DFT results

When the (120) surface of ZnHfN2 (space group Pna21) is calculated with r²SCAN, the specific surface energy is 1.83 J/m^2.